Calculated properties

| Compound | Symmetry | Method | Remark | m$_e$* [m₀] |
|---|---|---|---|---|
| K3Bi3TeS2Se3 | Cm | r²SCAN | - | 0.22 |
| BaPtSO$_6$ | P312 | MS1 | - | 2.01 |
| LiZrRuAs | F-43m | LDA (VWN) | - | 0.30 |
| LiBa$_2$CuO$_4$ | P4/mmm | GGA-PBEsol | doubtful | 1.39 |